According to r²SCAN, neutral Vac<sub>Sr</sub> in tetragonal SrZnPF (P4/nmm) (Sr-rich) has a formation energy of 5.49 eV.
According to r²SCAN, neutral Vac<sub>Fe</sub> in cubic Nb<sub>4</sub>Fe<sub>2</sub>N (Fd-3m) (Fe-rich) has a unrelaxed formation energy of 1.99 eV and a change of net moment of -1.9 μB.
At the DD-RSH-CAM level, Sb<sub>Ge</sub> in cubic Na<sub>8</sub>GeAs<sub>4</sub> (Fd-3m) (remark: further charges may be stable) shows a transition level above valence band (+1/0) of 1.02 eV and a transition level below conduction band (+1/0) of 0.02 eV.
According to r2SCAN+rVV10 with HSE06 band edges, Vac<sub>In</sub> in orthorhombic BiInS<sub>3</sub> (Pnma) (in the growth that favours it most) (remark: further charges may be stable) has a formation energy with Fermi level at valence band top (charge +3) of -0.70 eV, a formation energy with Fermi level at valence band top (charge +2) of 0.14 eV, a formation energy with Fermi level at valence band top (charge +1) of 0.64 eV, a formation energy with Fermi level at valence band top (charge -1) of 3.32 eV, a formation energy with Fermi level at valence band top (charge -2) of 4.92 eV and a formation energy with Fermi level at valence band top (charge -3) of 5.82 eV.
According to r²SCAN, a randomly mixed alloy of Ti<sub>0.5</sub>Hf<sub>0.5</sub>B<sub>2</sub> (P6/mmm) has a formation energy of -1.07 eV per atom.
At the HSE level, the (001) face of monoclinic ordered BaTe<sub>0.5</sub>Se<sub>2.5</sub> (Cm) (terminated by 2 Se over Ba, from the bulk band edges) shows an electron affinity of 3.78 eV.
At the r2SCAN+rVV10 with HSE06 band edges level, Vac<sub>Te</sub> in orthorhombic ordered CdTe<sub>0.75</sub>S<sub>0.25</sub> (Pmn2<sub>1</sub>) (site 2a at 0 0.16 0.62) (remark: further charges may be stable) shows an emission width at 300 K (electron capture at charge +1) of 0.45 eV.
According to r2SCAN with HSE06 band edges, Bi<sub>Ag</sub> in tetragonal AgBiCr<sub>2</sub>O<sub>8</sub> (I-4) (in equilibrium with the phases into which the crystal would decompose) (remark: further charges may be stable; By its imaginary polar vibration the perfect crystal would distort at 0 K, and these numbers are for the undistorted form) has a formation energy with Fermi level at valence band top (charge +2) of -3.69 eV.
At the r2SCAN+rVV10 with HSE06 band edges level, Fe<sub>Cu</sub> in orthorhombic BaYCuTe<sub>3</sub> (Cmcm) shows an emission width at 300 K (hole capture at charge 0) of 0.27 eV.
At the r2SCAN with HSE06 band edges level, Mn<sub>Ta</sub> in tetragonal KNaNdTaO<sub>5</sub> (P4/nmm) (remark: further charges may be stable; 4f levels left out) shows a transition level above valence band (+1/0) of 1.22 eV, a transition level below conduction band (+1/0) of 3.76 eV, a transition level above valence band (0/-1) of 2.03 eV, a transition level below conduction band (0/-1) of 2.94 eV, a transition level above valence band (-1/-2) of 3.82 eV and a transition level below conduction band (-1/-2) of 1.15 eV.
According to r²SCAN, the (100) face of cubic Cu<sub>2</sub>HfIn (Fm-3m) (terminated by HfIn over 2 Cu) has a work function of 4.05 eV.
At the r2SCAN with HSE06 band edges level, N on O's site in SrZnO2 (Pnma) (site 4c at 0.26 0.25 0.46, in the growth that favours it most) shows a formation energy with Fermi level in mid gap of 2.31 eV.
According to r2SCAN+U, trigonal LiMnFeF<sub>6</sub> (P321) has a formation energy of -2.88 eV per atom.
At the r²SCAN level, the (131) face of monoclinic SrCa<sub>5</sub>O<sub>6</sub> (C2/m) (terminated by SrCa<sub>5</sub>O<sub>6</sub> over SrCa<sub>5</sub>O<sub>6</sub>, from the bulk band edges) shows an ionization potential of 4.25 eV.
According to r²SCAN, an isolated Ga impurity in B2 TaW (remark: it replaces W) has a heat of solution at saturation of 0.53 eV and a change of volume of -0.1 Å³ per solute atom.
At the r2SCAN with HSE06 band edges level, Mg<sub>Cu</sub> in monoclinic CuNbO<sub>3</sub> (C2/m) (site 4i at 0.22 0 0.21) (remark: further charges may be stable) shows a unpaired electrons (charge +1) of 0.00 and a unpaired electrons (charge 0) of 1.